Simulation summary

LAK predicts that BaPtSn3 (I4mm) has a density of electronic states g(E) within roughly 0.2 eV on either side of the Fermi level of 0.334 states/eV per atom. HSE06 predicts that Ba2RuRhSn2 (P-4m2) (on the lattice of Ba2RuRhGe2) (remark: doubtful: it relaxed to a cell whose proportions differ from the given one's by over 8%; without LO-TO splitting) has a highest-frequency Γ mode without LO–TO splitting of 252 cm⁻¹.